Simulation summary

Task: estimate the r2SCAN result for lanthanum chromate(V) (I4₁/a) (spins antiparallel between neighbouring (001) planes).
Answer: net spin moment 0.00 Bohr magnetons per atom

Q: What does PBEsol give for Lu1 N2 Y1 (P3̄m1) (under 16 GPa pressure) (remark: doubtful)?
A: The imaginary part of the refractive index at 589 nm is 1.185.

Task: estimate the PBEsol result for Co2 O4 Yb1 (P2/m) (remark: 4f moments left out).
Answer: DOS near E_F (about ±0.4 eV) 0.810 states/eV per atom and highest spin moment of any atom 1.844 Bohr magnetons

Q: What does r2SCAN give for O30 Ti7 W6 (P3)?
A: The volume per atom is 12.3 A^3/atom.

Task: estimate the MS0 result for Ag1 Ni2 Sn1 (Ama2) (under 4 GPa pressure).
Answer: DOS near E_F (about ±0.2 eV) 0.613 states/eV per atom

Task: estimate the r²SCANh result for Cd1 Ga1 In1 O4 (R3m).
Answer: theoretical band gap E_g 2.00 eV

Task: estimate the PBEsol result for Mo5 Ta3 (Imm2).
Answer: DOS near E_F (about ±0.2 eV) 0.488 states/eV per atom

Task: estimate the PBEsol result for Ba2 H3 In3 Si3 Sr1 (R3).
Answer: ΔH_f -0.38 eV/atom

Task: estimate the HSE06+D3 result for C₃H₇PO₂ (P1̄) (under 4 GPa pressure).
Answer: d_max from H to its first coordination shell 1.406 angstrom and change in cell volume -22.30 %

Q: What does LDA give for Cd5Cu (P4/mmm)?
A: The DOS near E_F (about ±0.2 eV) is 0.362 states/eV per atom.

Task: estimate the PET-MAD-S 1.6 (machine-learned potential) result for In1 La1 Li1 (P6₃/mmc).
Answer: volume per atom 26.2 A^3/atom

Q: What does PBEsol give for strontium iron tungstate (Fm3̄m) (spins antiparallel between neighbouring (111) planes)?
A: The mass per unit volume is 7.379 g/cm³ and the nearest-neighbor distance averaged over all atoms is 2.088 angstrom.

Q: What does PBEsol give for Mg1 Pt4 Ti3 (R3̄m)?
A: The volume per atom is 15.7 A^3/atom.

Q: What does PET-OMat-S (machine-learned potential) give for ordered Hf₀.₅Ti₀.₅TaSi₄ (P2)?
A: The polycrystalline shear modulus in the Voigt-Reuss-Hill approximation is 109.4 GPa, the aggregate Young's modulus Y (VRH) is 266.8 GPa, the Poisson's ratio (Hill) is 0.220, the polycrystalline longitudinal elastic wave velocity v_l is 6.358 km/s, the transverse elastic wave velocity in the polycrystal is 3.812 km/s and the θ_D^el is 509.7 K.

Q: What does r2SCAN give for Ag2 As1 Mn2 S6 (C2/m) (spins antiparallel between neighbouring (001) planes) (remark: doubtful: it includes the strain energy of another functional's geometry)?
A: The ΔE vs. FM start is 3.66 meV per Mn atom.

Task: estimate the HSE06 result for ordered TiV₂Mo₀.₅W₀.₅C₂ (Cm).
Answer: DOS near E_F (about ±0.4 eV) 0.305 states/eV per atom

Task: estimate the r2SCAN result for Cd1 Sn1 Te4 Zn2 (C2/m).
Answer: ΔH_f -0.29 eV/atom

Q: What does v2-sregTM give for InNiF3 (Pm-3m)?
A: The net spin moment is 0.00 Bohr magnetons per atom.

Task: estimate the BLYP result for ordered HgSe₀.₅Te₀.₅ (Pmmn).
Answer: DOS near E_F (about ±0.2 eV) 0.535 states/eV per atom

Q: What does PBEsol+SOC give for C₁₀H₁₄FeN₄O₁₂ (P1̄)?
A: The highest spin moment of any atom is 3.661 Bohr magnetons and the highest atom-resolved orbital moment m_L in absolute value is 0.098 Bohr magnetons.

Q: What does PBEsol give for ordered MgIn₀.₇₅Ga₀.₂₅ (P4/mmm)?
A: The ΔH_f is -0.13 eV/atom.

Task: estimate the HSE06 result for In5 P1 Ru6 (Immm) (in the Ru₆Al₅P lattice).
Answer: DOS near E_F (about ±0.4 eV) 0.311 states/eV per atom

Task: estimate the PET-OMat-S (machine-learned potential) result for Al1 Ir1 Nb1 Ni1 (P4₂/mmc).
Answer: minimum optical phonon frequency ω_min at the Γ point (imaginary modes negative) -101.0 cm-1

Q: What does GW (G0W0@r²SCAN) give for ordered Mg₀.₂₅Hg₀.₇₅S (R3m)?
A: The theoretical band gap E_g is 0.77 eV.